Computed values

* L10 MnGa [P4/mmm], +1.5% biaxial strain in the (001) plane: PBEsol (remark: doubtful) energy difference ΔE with respect to the unstrained lattice 3.786 meV per atom
* MnP-type platinum monogermanide [Pnma], under biaxial strain of -1.2% in the (001) plane: MACE-MPA-0 (machine-learned potential) energy difference ΔE with respect to the unstrained lattice 2.963 meV per atom, average in-plane normal stress (+ tensile, − compressive) -2.400 GPa
* Sc2Pd3Al3 [P-4m2], (001) in-plane biaxial strain of +2.25%, no out-of-plane cell relaxation: MACE-MPA-0 (machine-learned potential) energy difference ΔE with respect to the unstrained lattice 12.17 meV per atom, average in-plane normal stress (+ tensile, − compressive) 4.942 GPa
* ScVGe4 [F222], under biaxial strain of +0.5% in the (010) plane: PET-OMat-S (machine-learned potential) energy difference ΔE with respect to the unstrained lattice 0.600 meV per atom, average in-plane normal stress (+ tensile, − compressive) 1.163 GPa
* ZrSi3O8 [P-4m2], +3% biaxial strain in the (001) plane, other dimensions held: rigid-ion Morse (force field) energy difference ΔE with respect to the unstrained lattice 24.50 meV per atom, average in-plane normal stress (+ tensile, − compressive) 6.044 GPa
* carbon (C) [R-3m], under biaxial strain of +0.8% in the (0001) plane: GFN1-xTB (tight binding) energy difference ΔE with respect to the unstrained lattice 4.997 meV per atom, average in-plane normal stress (+ tensile, − compressive) 11.30 GPa
* Li2ClBr [R-3m], +2.25% [1-100]/[0001] shear strain: PET-OMat-S (machine-learned potential) energy difference ΔE with respect to the unstrained lattice 0.469 meV per atom, stress in shear 0.355 GPa
* oldhamite (calcium sulphide), +2.25% [110]/[001] shear strain: MACE-MPA-0 (machine-learned potential) energy difference ΔE with respect to the unstrained lattice 1.190 meV per atom, stress in shear 0.723 GPa
* Ge2SnSiO8 [P1], under biaxial strain of -0.75% in the (001) plane: PBEsol energy difference ΔE with respect to the unstrained lattice 0.321 meV per atom, average in-plane normal stress (+ tensile, − compressive) -0.388 GPa
* MoGeSi [I4mm], under biaxial strain of +1% in the (001) plane: PET-MAD-S 1.6 (machine-learned potential) energy difference ΔE with respect to the unstrained lattice 3.854 meV per atom, average in-plane normal stress (+ tensile, − compressive) 4.296 GPa
* HfTi3O8 [C2/m], under biaxial strain of +1% in the (100) plane: PBEsol energy difference ΔE with respect to the unstrained lattice 2.100 meV per atom, average in-plane normal stress (+ tensile, − compressive) 3.285 GPa
* Al5P3As2 [R3m], +4.5% biaxial strain in the (0001) plane, other dimensions held: PET-MAD-S 1.6 (machine-learned potential) energy difference ΔE with respect to the unstrained lattice 46.42 meV per atom, average in-plane normal stress (+ tensile, − compressive) 7.031 GPa
* LaIr3GeSi [P6/mmm], under biaxial strain of -3% in the (0001) plane: PET-OMat-S (machine-learned potential) energy difference ΔE with respect to the unstrained lattice 34.62 meV per atom, average in-plane normal stress (+ tensile, − compressive) -11.34 GPa
* SnSi7C8 [P3m1], under biaxial strain of +1.6% in the (0001) plane: PBE energy difference ΔE with respect to the unstrained lattice 8.771 meV per atom, average in-plane normal stress (+ tensile, − compressive) 7.682 GPa
* InGa2AlSb4 [Pmm2], ε_[100] = -1%, uniaxial: PBEsol energy difference ΔE with respect to the unstrained lattice 0.687 meV per atom, uniaxial normal stress (compression negative) -0.742 GPa
* h-boron nitride [P63/mmc], under biaxial strain of +1.2% in the (0001) plane: rVV10 energy difference ΔE with respect to the unstrained lattice 8.243 meV per atom, average in-plane normal stress (+ tensile, − compressive) 11.84 GPa